Computed values

## missing O atom near the interface of amorphous HfO$_{2}$ with amorphous SiO$_{2}$, 1.5 Å into the amorphous SiO2 from interface 1, total charge 0, reaction: the O vacancy + H2 → 2 H on its cations
HISS results
remark: one path at one site in one model; the H2 is bound to the site; not checked against measurements
E$_{IS}$ − E(site⁰) − E(H$_{2}$, gas): 0.06 eV
transition-state energy relative to the isolated neutral site and gas-phase H$_{2}$: 0.23 eV
final-state energy, E$_{FS}$, with the bare neutral site and H$_{2}$ in the gas phase as the energy zero: -0.70 eV

## oxygen vacancy (V_O) close to the interface between amorphous SiO$_{2}$ and amorphous InGaZnO$_{4}$ (model 2), 6.6 Å into the amorphous InGaZnO4 from interface 1, total charge 0, reaction: the O vacancy + H2 → 2 H on its cations
HSE06 results
remark: one path at one site in one model; not checked against measurements
E$_{IS}$ − E(site⁰) − E(H$_{2}$, gas): 0.57 eV
transition-state energy relative to the isolated neutral site and gas-phase H$_{2}$: 1.82 eV
final-state energy, E$_{FS}$, with the bare neutral site and H$_{2}$ in the gas phase as the energy zero: -0.12 eV

## an O vacancy near the interface of SiO2 on the polar faces of 4H-SiC, 3.1 Å into the amorphous SiO2 from interface 1, the Si face, (0001), of 4H-SiC against SiO2, total charge 0, reaction: Si-Si + H2 → Si-H + H-Si
HISS results
remark: one path at one site in one model; not checked against measurements
E$_{IS}$ − E(site⁰) − E(H$_{2}$, gas): 0.64 eV
transition-state energy relative to the isolated neutral site and gas-phase H$_{2}$: 2.56 eV
final-state energy, E$_{FS}$, with the bare neutral site and H$_{2}$ in the gas phase as the energy zero: -0.25 eV

## O vacancy near the a-Al$_{2}$O$_{3}$/c-In$_{2}$O$_{3}$(001) (bixbyite) interface, 5.2 Å into the amorphous Al2O3 from interface 1, total charge 0, reaction: the O vacancy + H2 → 2 H on its cations
r2SCAN results
remark: one path at one site in one model; not checked against measurements
E$_{IS}$ − E(site⁰) − E(H$_{2}$, gas): 0.66 eV
transition-state energy relative to the isolated neutral site and gas-phase H$_{2}$: 1.46 eV
final-state energy, E$_{FS}$, with the bare neutral site and H$_{2}$ in the gas phase as the energy zero: -0.86 eV